Calculated properties

According to r2SCAN+rVV10, a Zn<sub>3</sub>Co(10-10) slab (P6<sub>3</sub>/mmc) has a specific surface energy of 1.35 J m-2.
According to DFT (r2SCAN), a ZrSc<sub>4</sub>N<sub>4</sub>(201) slab (C2/m) has a work function Φ of 2.79 eV.
According to DFT (r2SCAN), CuScNb7TcO21 (P1) has a density ρ of 5.75 g/cc, a signed distance to the hull of all other phases (positive above) of 100 meV atom⁻¹ and a cohesive energy of the solid of 6.50 eV/atom.
At the DFT (r2SCAN) level, a K<sub>9</sub>Cs<sub>3</sub>B<sub>24</sub>O<sub>40</sub>Br<sub>4</sub>(20-1) slab (Cm) (remark: may be polar) shows a specific surface energy of 0.57 J m-2.
According to DFT (r2SCAN), ZrPtBa<sub>3</sub>Se<sub>3</sub>S<sub>3</sub> (Cc) has an E<sub>form</sub> of -1.87 eV/atom.
At the hybrid DFT (HSE06) level, ThCeO<sub>4</sub> (Cmmm) shows a computed smallest valence-to-conduction band separation at the same k-point of 3.96 eV, a density ρ of 7.40 g/cc and a signed distance to the hull of all other phases (positive above) of 182 meV atom⁻¹.
At the r2SCAN+rVV10 level, CsC<sub>4</sub>Bi<sub>2</sub>Se (P2/m) shows an E<sub>form</sub> of -0.28 eV/atom.
At the DFT (r2SCAN) level, WHf<sub>3</sub>C<sub>4</sub> (Pm-3m) shows a density ρ of 13.49 g/cc, a signed distance to the hull of all other phases (positive above) of 112 meV atom⁻¹, a cohesive energy of the solid of 7.94 eV/atom and a density of states at the Fermi energy of 0.27 per eV per atom.
At the HSE06 with spin-orbit coupling level, In<sub>4</sub>K<sub>5</sub>I<sub>9</sub> (I4/mmm) shows a difference between the direct and fundamental band gaps (HSE06+SOC) of 0.00 eV and a HSE06 energy gap without minus with spin-orbit interaction of 0.08 eV.
At the r2SCAN+rVV10 level, Al<sub>6</sub>Rb<sub>7</sub>Si<sub>6</sub> (Fmmm) shows a volume of 39.7 Å³/atom.
According to hybrid DFT (HSE06), WSrN<sub>2</sub> (P6<sub>3</sub>/mmc) has a computed smallest valence-to-conduction band separation at the same k-point of 1.77 eV and a computed E<sub>g</sub> (with SOC) of 0.33 eV.
According to DFT (r2SCAN), Sn<sub>2</sub>Rh<sub>2</sub>I (I4/mmm) has a volume of 24.6 Å³/atom.
At the DFT (r2SCAN) level, an AuNa<sub>3</sub>O<sub>2</sub>(112) slab (Ibam) shows a specific surface energy of 0.51 J m-2.
At the DFT (r2SCAN) level, the (100) surface of Y4RhSe3 (I-43m) shows a specific surface energy of 0.74 J m-2.
At the DFT (r2SCAN) level, Zr<sub>31</sub>SbO<sub>64</sub> (I-4m2) shows a density ρ of 6.06 g/cc, a signed distance to the hull of all other phases (positive above) of 38 meV atom⁻¹ and a cohesive energy of the solid of 7.39 eV/atom.
At the r2SCAN+rVV10, against HSE06's band edges level, phosphorus incorporated on the sulfur sublattice (P<sub>S</sub>) in ZnMg<sub>2</sub>CuLi<sub>2</sub>Rb<sub>3</sub>TeS<sub>5</sub> (Imm2) shows a dopant acceptor ionization energy E<sub>A</sub> − E<sub>V</sub> of 0.37 eV and an ionization energy of the deepest defect level, measured from the nearer band edge of 0.37 eV.
At the DFT (r2SCAN) level, a neutral thallium vacancy (V<sub>Tl</sub>) in W<sub>2</sub>LaTlO<sub>8</sub> (I-4) shows a total magnetic moment change ΔM upon vacancy formation of 0.00 Bohr magnetons.
According to DFT (r2SCAN), Cu<sub>3</sub>As (I-43d) has a magnetic moment per atom of 0.00 Bohr magnetons per atom.
At the r2SCAN+rVV10 level, a HgAgZr<sub>4</sub>Hf<sub>2</sub>(100) slab (Pmmm) shows a specific surface energy of 2.05 J m-2.
According to r2SCAN+U+rVV10, Mn<sub>2</sub>MgSi<sub>4</sub>O<sub>12</sub> (P-1) has a layer exfoliation energy of 15.2 meV/Å^2.
At the hybrid DFT (HSE06) level, Al<sub>8</sub>Ga<sub>2</sub>As<sub>5</sub>P<sub>5</sub> (P-4m2) shows a magnetic moment per atom of 0.00 Bohr magnetons per atom.
At the DFT (r2SCAN) level, KMo6Se2S10 (P-1) shows a magnetic moment per atom of 0.00 Bohr magnetons per atom.
According to DFT (r2SCAN), the (0001) surface of Co2Ga2GeSb (R3m) (no spin) has a specific surface energy of 0.66 J m-2.
According to DFT (r2SCAN), Ba<sub>3</sub>O<sub>8</sub> (Pmma) has a volume of 18.0 Å³/atom.